Calculated properties

crystal, symmetry, case, functional, remark, result
ordered CsBa0.5Sr0.5Sb, Pmma, "(2,2) superlattice", LDA, -, harmonic mean of the directional hole effective masses 1.249 mₑ
intermetallic MgLaGa4, F-43m, -, r2SCAN, -, ρ_calc 5.958 g/cm3; mean distance to the closest neighbouring atom 2.951 Å; a-axis length 7.899 Å; mean bond length at the Mg site for 16-fold coordination 3.311 Å
intermetallic PtAuAg2, R3m, -, MACE-MPA-0 (machine-learned potential), -, volume 17.2 Å^3/atom
magnesium lanthanum carbide MgLa2C2, I4/mmm, -, HSE06, doubtful: it includes the strain energy of another functional's geometry, enthalpy of formation 0.10 eV per atom
intermetallic MoCoIr2, P4/mmm, -, PBEsol, -, calculated band gap 0.00 eV
strontium iridium rhodium boride SrIrRhB2, F222, "(1,1) superlattice", SevenNet-l3i5 (machine-learned potential), -, enthalpy of formation -0.61 eV per atom
intermetallic Fe3Pt4Ni, I4/mmm, -, EAM (force field), -, incompressibility 212 GPa
LaV2Si2C, P4/mmm, -, PBEsol, -, N(E) within ~0.4 eV of E_F 0.646 states/eV per atom
intermetallic CdY3Al2, P4/mmm, -, PET-OMat-S (machine-learned potential), -, elastic stiffness c44 58.18 GPa; highest Gamma-point phonon wavenumber of the calculated cell 227.8 1/cm; Poisson's ratio ν_H in the Hill approximation 0.286
intermetallic TaRu2In, Fm-3m, -, PBEsol, -, volume 15.6 Å^3/atom
Hf2Nb2C2SeS, P-6m2, 1 + 1 superlattice, HSE06, -, N(E) within ~0.4 eV of E_F 0.283 states/eV per atom
MnFeW2P4, P-6m2, 2 + 2 superlattice, r2SCAN, -, total magnetic moment per atom 0.50 μB per atom
Ti2PSe2, -, "2D slab, parallel-stacked bilayer, Se on top of Se", rVV10, -, N(E) within ~0.2 eV of E_F 0.422 states/eV per atom; adhesion energy between the two layers 0.353 J/m2
intermetallic Ta4WRu3, P4/mmm, -, HSE06, -, calculated band gap 0.00 eV
intermetallic LiCu3, I4/mmm, -, optB88-vdW, -, N(E) within ~0.4 eV of E_F 0.282 states/eV per atom
lutetium scandium copper silicide LuScCu2Si2, P-6m2, "(2,2) superlattice", WC, -, N(E) within ~0.4 eV of E_F 0.424 states/eV per atom
cobalt ruthenium antimonide CoRu2Sb, P4/mmm, -, PBEsol, not the ground state; doubtful, total magnetic moment per atom 0.41 μB per atom
zirconium tantalum carbide ZrTaC2, R-3m, "(1,1) superlattice", HSE06, -, incompressibility 294 GPa
Hf8VMo, P21/m, 2 + 2 superlattice, r2SCAN, -, volume 20.9 Å^3/atom
TaNbMn2Ni4, P4/nmm, 2 + 2 superlattice, r2SCAN, -, ρ_calc 10.09 g/cm3; mean distance to the closest neighbouring atom 2.606 Å; a-axis length 3.685 Å; unit-cell edge length c 14.99 Å; mean bond length at the Ta site for 12-fold coordination 2.616 Å; mean bond length at the Nb site for 12-fold coordination 2.625 Å
CaMnAsH, P4/nmm, -, PBEsol, -, enthalpy of formation -0.65 eV per atom
Pd2AlGa, P4/mmm, 2 + 2 superlattice, PBEsol, -, enthalpy of formation -0.75 eV per atom
ordered RbSr0.5Ca0.5P, P-4m2, -, HSE06, -, enthalpy of formation -0.80 eV per atom
intermetallic HfTi6In, P-6m2, -, N12-SX, -, N(E) within ~0.4 eV of E_F 0.653 states/eV per atom